Calculated properties

rhombohedral AgCu4Pt2 in R3m, No. 160, (11-20) facet, 4.0-Å-thick slab by BEEF-vdW => work function 4.91 eV